LDA gives SnAgF6 (P-1, No. 2) (remark: doubtful) a DOS near E_F (about ±0.2 eV) of 1.146 states/eV per atom.
r2SCAN predicts that RbSbTe2 (R-3m, No. 166) (remark: doubtful) has a hole effective mass (harmonic mean over directions) of 0.958 mₑ.
SOGGA gives Al2Mo3V3C4 (P-3m1, No. 164) (lattice parameters set to Ta3Mo3Al2C4 values) a theoretical band gap of 0.00 eV.
r2SCAN+rVV10 gives BeAg2TiS4 (I-42m) (-2% uniaxial strain along [100]) a volume per atom of 19.9 Å³/atom.
EAM (force field) predicts that beta1-AlCu3 (-0.75% [111] uniaxial strain) has a volume per atom of 11.2 Å³/atom.
r2SCAN gives SnMg3K2P4 (C222, No. 21) a formation enthalpy of -0.64 eV atom⁻¹.
mBEEF predicts that SnRu3CaGe (P-6m2, No. 187) has a DOS near E_F (about ±0.2 eV) of 0.927 states/eV per atom, a spin polarization near the Fermi level of -36.68 % and a largest local spin magnetic moment μ_spin of 0.683 μ_B.
HSE06 predicts that ordered Cd0.25Zn0.75Se0.25Te0.75 (Amm2, No. 38) has an electron effective mass m* of 0.12 mₑ.
PBEsol gives In2NiAgAu2 (P-4m2, No. 115) (remark: doubtful: the cell is unstable against strain in DFT) a C11 of 86.39 GPa, a C12 of 107.6 GPa, a C13 of 99.71 GPa, a C33 of 126.9 GPa and a C44 of 20.40 GPa.
PBEsol gives ordered In0.6Ga0.4P0.6Sb0.4 (R3m, No. 160) (remark: without LO-TO splitting) a highest phonon wavenumber at q = 0 (without LO–TO splitting) of 344 1/cm.
LDA gives TeBr3 (Cm) a theoretical minimum direct band gap of 2.005 eV.
r2SCAN predicts that Si7C (Pm, No. 6) has a softest optical mode frequency at q = 0 (negative if unstable) of 98.64 1/cm.
r2SCAN gives CV2 (P-3m1, No. 164) a DOS near E_F (about ±0.2 eV) of 0.417 states/eV per atom and an avg. Fermi velocity v_F of 2.468 10⁵ m/s.
PBEsol gives AgCaYF6 (P3) a Hill-averaged shear modulus G_H of 37.17 GPa, a polycrystalline Young's modulus (Hill) of 98.40 GPa, a C11 of 135.3 GPa, a C12 of 72.30 GPa and a C13 of 65.62 GPa.
HSE06 predicts that Mo3V (Fm-3m, No. 225) (remark: without LO-TO splitting) has a highest phonon wavenumber at q = 0 (without LO–TO splitting) of 293 1/cm.
HSE06 gives ScLaP2 (P4/mmm, No. 123) (lattice parameters set to LaYP2 values) a theoretical band gap of 0.00 eV.